{"formula": "a-Ta₂O₅ with a surface OH coverage of 4.7 per nm²", "case": "reaction [C6H6N]* + MoCl5 → Cl* + [C6H6N]MoCl4* at a full inhibitor layer of aniline (bound by aniline + OH* → C6H6N* + H2O; 3.9 per nm²), 10 Pa gas pressure, 1.27 nm² cell", "xc": "transition-state theory on rev-vdW-DF2//r2SCAN+rVV10", "remark": "not checked against measurements; from a constrained structure, not a true saddle; its electronic state is in doubt; one patch of a glass that a learned potential made; the adsorbed precursor is ionized, so this holds only at about one per cell; the slab has a lower form; the top may be a constrained point on the way into the layer; with estimated vibrations", "Arrhenius Ea of the reaction from the adsorbed state at 400 °C [eV]": 0.77, "log10[k(400 °C)/s⁻¹] for the adsorbed precursor state reacting": 6.9, "log10(r_fwd / s⁻¹) per site at 400 °C, reverse reaction neglected": -1.3}
{"formula": "hydroxylated monoclinic ZrO₂(1̄11) with 4.5 bridging OH nm⁻²", "case": "reaction [C4H10O3P]H* + Ru(EtCp)2 → [C4H10O3P]Ru(EtCp)* + EtCpH (Ru(EtCp)2 = bis(ethylcyclopentadienyl)ruthenium) at a full inhibitor layer of butylphosphonic acid (bound by BuPO3H2 + OH* → PC4H10O3* + H2O; 4.5 per nm²), less one molecule per cell,, 10 Pa gas pressure, 1.33 nm² cell", "xc": "transition-state theory on HSE06-D3(BJ)//r2SCAN+rVV10", "remark": "not checked against measurements; from a constrained structure, not a true saddle; the reference layer relaxed to a lower form; with estimated vibrations", "Arrhenius Ea of the reaction from the adsorbed state at 250 °C [eV]": 3.12, "log10[k(250 °C)/s⁻¹] for the adsorbed precursor state reacting": -17.6, "lg(k_rev/s⁻¹), T = 250 °C": 3.2, "log10 of the reactive sticking probability at 250 °C": -27.6}
{"formula": "Ru(0001) surface covered by a quarter monolayer of oxygen on hcp sites in a (2×2) pattern", "case": "reaction RuO4 → RuO3* + O*, 10 Pa gas pressure, 1.01 nm² cell", "xc": "transition-state theory on r2SCAN+rVV10", "remark": "this method missed its lab check on sticking probabilities; a lower, reacted state exists", "Arrhenius Ea of the reaction from the adsorbed state at 250 °C [eV]": 0.27, "log10 of the prefactor of the reaction from the adsorbed state in s⁻¹ at 250 °C": 13.0, "log10[k(250 °C)/s⁻¹] for the adsorbed precursor state reacting": 10.4, "lg(k_rev/s⁻¹), T = 250 °C": 11.0, "log10(r_fwd / s⁻¹) per site at 250 °C, reverse reaction neglected": 4.3}
{"formula": "Cu₂O(100) with 5.6 bridging OH/nm² (model of native copper oxide)", "case": "reaction O-H* + Ru(tmm)(CO)3 → O-Ru(CO)3(tmm·H)* (Ru(tmm)(CO)3 = tricarbonyl(trimethylenemethane)ruthenium) at a full inhibitor layer of (dimethylamino)trimethylsilane (bound by SiMe3(NMe2) + H* → SiC3H9* + C2H7N; 2.8 per nm²), less one molecule per cell,, 10 Pa gas pressure, 1.43 nm² cell", "xc": "transition-state theory on optB88-vdW//r2SCAN+rVV10", "remark": "not checked against measurements; with estimated vibrations", "Arrhenius Ea of the reaction from the adsorbed state at 250 °C [eV]": 1.31, "log10[k(250 °C)/s⁻¹] for the adsorbed precursor state reacting": 0.3, "lg(k_rev/s⁻¹), T = 250 °C": 7.8, "log10(r_fwd / s⁻¹) per site at 250 °C, reverse reaction neglected": -5.6}
{"formula": "a-Al₂O₃ with a surface OH coverage of 7.2 per nm²", "case": "reaction [C3H7O]* + MoCl5 → Cl* + [C3H7O]MoCl4 at a full inhibitor layer of isopropanol (bound by iPrOH + OH* → C3H7O* + H2O; 3.6 per nm²), less one molecule per cell,, 10 Pa gas pressure, 1.11 nm² cell", "xc": "transition-state theory on optB88-vdW//r2SCAN+rVV10", "remark": "not checked against measurements; an unconfirmed saddle; one patch of a glass that a learned potential made; the slab has a lower form; with estimated vibrations", "Arrhenius Ea of the reaction from the adsorbed state at 400 °C [eV]": 0.22, "log10[k(400 °C)/s⁻¹] for the adsorbed precursor state reacting": 11.6, "lg(k_rev/s⁻¹), T = 400 °C": 8.2, "log10 of the reactive sticking probability at 400 °C": -0.4}
{"formula": "bare W(110)", "case": "reaction HfCp(OMe)3 → C8H13HfO3* + H* (by C-H scission; HfCp(OMe)3 = (cyclopentadienyl)trimethoxohafnium) at a full inhibitor layer of aniline (bound by aniline → C6H6N* + ½ H2; 2.0 per nm²), 1.48 nm² cell, gas at 10 Pa", "xc": "transition-state theory on r2SCAN+rVV10", "remark": "not checked against measurements; with estimated vibrations", "Arrhenius Ea of the reaction from the adsorbed state at 250 °C [eV]": 0.33, "log10 of the prefactor of the reaction from the adsorbed state in s⁻¹ at 250 °C": 7.1, "log10[k(250 °C)/s⁻¹] for the adsorbed precursor state reacting": 3.9, "lg(k_rev/s⁻¹), T = 250 °C": 5.6, "log10 of the reactive sticking probability at 250 °C": -4.7}
{"formula": "amorphous Si3N4 with 4.3 NH2 and 4.3 NH per nm²", "case": "reaction RuCpEt(CO)2 → RuC9H10O2* (in which the surface's Si-N bond parts; RuCpEt(CO)2 = dicarbonyl(cyclopentadienyl)(ethyl)ruthenium), 1.16 nm² cell, gas at 10 Pa", "xc": "transition-state theory on rev-vdW-DF2//r2SCAN+rVV10", "remark": "this method missed its lab check on sticking probabilities; its edge-sharing tetrahedra may be unusually reactive; one patch of a glass that a learned potential made; the slab has a lower form", "Arrhenius Ea of the reaction from the adsorbed state at 250 °C [eV]": 1.07, "log10[k(250 °C)/s⁻¹] for the adsorbed precursor state reacting": 0.8, "lg(k_rev/s⁻¹), T = 250 °C": 2.3, "log10(r_fwd / s⁻¹) per site at 250 °C, reverse reaction neglected": -7.0}
{"formula": "model SiOCH: methylated a-SiO₂, 2.8 Si-CH₃ nm⁻², 1.4 OH nm⁻²", "case": "reaction O-H* + EtI → O-C2H5* + HI (EtI = iodoethane), 10 Pa gas pressure, 1.45 nm² cell", "xc": "transition-state theory on HSE06-D3(BJ)//r2SCAN+rVV10", "remark": "r2SCAN+rVV10 missed its lab check on sticking probabilities; one patch of a glass that a learned potential made; the slab may have a lower form", "Arrhenius Ea of the reaction from the adsorbed state at 250 °C [eV]": 2.27, "log10[k(250 °C)/s⁻¹] for the adsorbed precursor state reacting": -8.9, "lg(k_rev/s⁻¹), T = 250 °C": -3.8, "log10 of the reactive sticking probability at 250 °C": -19.8}
{"formula": "Si(100)-(2×1), with one OH and one H on each dimer, and every OH on the same side of the row", "case": "reaction Si-H* + Ru(EtCp)2 → Si-Ru(EtCp)* + EtCpH (Ru(EtCp)2 = bis(ethylcyclopentadienyl)ruthenium) at a full inhibitor layer of (dimethylamino)trimethylsilane (bound by SiMe3(NMe2) + H* → SiC3H9* + C2H7N; 3.4 per nm²), less one molecule per cell,, 1.18 nm² cell, gas at 10 Pa", "xc": "transition-state theory on HSE06-D3(BJ)//r2SCAN+rVV10", "remark": "not checked against measurements; with estimated vibrations", "Arrhenius Ea of the reaction from the adsorbed state at 250 °C [eV]": 3.62, "log10[k(250 °C)/s⁻¹] for the adsorbed precursor state reacting": -23.8, "lg(k_rev/s⁻¹), T = 250 °C": 2.2, "log10 of the reactive sticking probability at 250 °C": -33.4}
{"formula": "clean (100) surface of Si₀.₅Ge₀.₅ with p(2×2) ordering of buckled dimers", "case": "reaction SiH3Me → SiH2Me* + H* (SiH3Me = methylsilane), 10 Pa gas pressure, 1.22 nm² cell", "xc": "transition-state theory on optB88-vdW//r2SCAN+rVV10", "remark": "r2SCAN+rVV10 missed its lab check on sticking probabilities; a lower path may exist; one random arrangement of the alloy", "Arrhenius Ea of the reaction from the adsorbed state at 250 °C [eV]": 0.49, "log10[k(250 °C)/s⁻¹] for the adsorbed precursor state reacting": 8.0, "lg(k_rev/s⁻¹), T = 250 °C": -2.5, "log10(r_fwd / s⁻¹) per site at 250 °C, reverse reaction neglected": 1.5}
{"formula": "clean Cu(111)", "case": "reaction HfCl4 → HfCl3* + Cl*, 10 Pa gas pressure, 0.88 nm² cell", "xc": "transition-state theory on rev-vdW-DF2//r2SCAN+rVV10", "remark": "this method missed its lab check on sticking probabilities", "Arrhenius Ea of the reaction from the adsorbed state at 250 °C [eV]": 0.08, "log10[k(250 °C)/s⁻¹] for the adsorbed precursor state reacting": 12.0, "lg(k_rev/s⁻¹), T = 250 °C": 11.6, "log10(r_fwd / s⁻¹) per site at 250 °C, reverse reaction neglected": 4.1}
{"formula": "clean TiN(100)", "case": "reaction EtOH → C2H5O* + H* (by C-H scission, on the surface's metal atoms; EtOH = ethanol), 10 Pa gas pressure, 1.16 nm² cell", "xc": "transition-state theory on r2SCAN+rVV10", "remark": "this method missed its lab check on sticking probabilities; with estimated vibrations", "Arrhenius Ea of the reaction from the adsorbed state at 250 °C [eV]": 1.61, "log10 of the prefactor of the reaction from the adsorbed state in s⁻¹ at 250 °C": 12.6, "log10[k(250 °C)/s⁻¹] for the adsorbed precursor state reacting": -2.9, "lg(k_rev/s⁻¹), T = 250 °C": 1.2, "log10 of the reactive sticking probability at 250 °C": -11.9}